r²SCAN+rVV10 predicts that HfSi4C3Ge2 in Imm2 has a theoretical band-gap energy of 0.00 eV.